- double perovskite Sr2CuOsO6(100), slab thickness = 8.0 Å: hybrid DFT (HSE06) (remark: doubtful: it includes the strain energy of another functional's geometry) γ_surf 0.91 J m⁻²
- Hf6GaBi2(10-10) (P-62m, no. 189), slab thickness = 19.7 Å: r2SCAN+SOC (remark: doubtful: it includes the strain energy of another functional's geometry) γ_surf 1.42 J m⁻²
- CaPt2Ga2(100) (P4/nmm, no. 129), slab thickness = 8.2 Å: DFT (r2SCAN) γ_surf 1.16 J m⁻²
- LaAgSeTe(11-20) (R-3m, no. 166), slab thickness = 4.7 Å: DFT-PBEsol γ_surf 0.39 J m⁻²
- V7Mo2 (C2/m), (100) surface, 4.5 Å film: HISS (remark: doubtful: it includes the strain energy of another functional's geometry) γ_surf 3.14 J m⁻²
- BeCd3S4(100) (I-42m, no. 121), slab thickness = 11.2 Å: hybrid DFT (HSE06) γ_surf 1.07 J m⁻²
- Nb2Au3(110) (I4/mmm, no. 139), slab thickness = 4.1 Å: DFT (r2SCAN) γ_surf 1.68 J m⁻²
- Ag2ClF2(001) (Fddd, no. 70), slab thickness = 7.1 Å: MS-PBEl (remark: doubtful: it includes the strain energy of another functional's geometry) γ_surf 0.05 J m⁻²
- ScVFe2 (P4/mmm), (110) surface, 4.1 Å film: DFT-PBEsol (remark: doubtful) γ_surf 2.10 J m⁻²
- Hf2Co2Zn (Immm), (100) surface, 8.0 Å film: DFT (LDA) (remark: doubtful: it includes the strain energy of another functional's geometry) γ_surf 2.29 J m⁻²
- Nb4Ru5Zn(110) (P4/mmm, no. 123), slab thickness = 8.9 Å: DFT (LDA) (remark: doubtful: it includes the strain energy of another functional's geometry) γ_surf 2.53 J m⁻²
- Y5ZrN6 (C2/m), (010) surface, 10.2 Å film: DFT (r2SCAN) γ_surf 2.16 J m⁻²
- Sc4RuZnGa2(10-10) (R-3m, no. 166), slab thickness = 4.0 Å: BEEF-vdW (remark: doubtful: it includes the strain energy of another functional's geometry) γ_surf 1.48 J m⁻²
- BaIrNiZn(11-20) (R3m, no. 160), slab thickness = 6.4 Å: r2SCAN+rVV10 (remark: doubtful: the cells may differ in a second way, such as a distortion that only some of them made, so their differences needn't come from the stated change) γ_surf 1.26 J m⁻²
- GeSiN2O(010) (Cc, no. 9), slab thickness = 8.5 Å: hybrid DFT (HSE06) γ_surf 1.99 J m⁻²
- TiSe(11-20) (P-6m2, no. 187), slab thickness = 6.7 Å: HISS (remark: doubtful: it includes the strain energy of another functional's geometry) γ_surf 1.09 J m⁻²
- CaIrNiP2 (I-4m2), (100) surface, 5.9 Å film: DFT (LDA) (remark: doubtful: it includes the strain energy of another functional's geometry) γ_surf 1.32 J m⁻²
- MgPb3S4(11-20) (R-3m, no. 166), slab thickness = 4.0 Å: PET-MAD-S 1.6 (machine-learned potential) γ_surf 0.22 J m⁻²
- CdHg2STe2 (Cmc21), (010) surface, 7.7 Å film: hybrid DFT (HSE06) γ_surf 0.16 J m⁻²
- V4Pd (Fmmm), (100) surface, 10.7 Å film: hybrid DFT (HSE06) (remark: doubtful: it includes the strain energy of another functional's geometry) γ_surf 2.49 J m⁻²
- NbIr (Pmma), (100) surface, 6.8 Å film: TM (remark: doubtful: it includes the strain energy of another functional's geometry) γ_surf 2.85 J m⁻²
- MgScGa(110) (F-43m, no. 216), slab thickness = 6.8 Å: N12-SX (remark: doubtful: it includes the strain energy of another functional's geometry) γ_surf 1.26 J m⁻²
- CaTaGe (P4/nmm), (101) surface, 7.2 Å film: optPBE-vdW (remark: doubtful: it includes the strain energy of another functional's geometry) γ_surf 1.69 J m⁻²
- SrCaAu2Zn2(11-20) (P-3m1, no. 164), slab thickness = 9.0 Å: hybrid DFT (HSE06) (remark: doubtful: it includes the strain energy of another functional's geometry) γ_surf 0.76 J m⁻²